{"compound": "an O vacancy near the interface of amorphous HfO2 on monolayer WS2", "system": "4.3 Å into the amorphous HfO2 from interface 2, at a site bonded to 4 Hf", "method": "HISS", "remark": "one site in one model; shallow levels aren't counted; includes a wider rearrangement of the stack; a lower structure may be missing", "stable net charge for a Fermi energy anywhere between the band edges of the WS2 monolayer [e]": 2}